DFT results

| formula | case | functional | remark | charge state stable throughout the band gap of amorphous In₃GaZn₂O₈ [e] |
|---|---|---|---|---|
| tin on the indium site near the interface of a-Al₂O₃ on a-In₃GaZn₂O₈ | d_int = 2.4 Å (in a-In₃GaZn₂O₈, from interface #1) | r²SCAN | one site in one model; shallow levels aren't counted | 1 |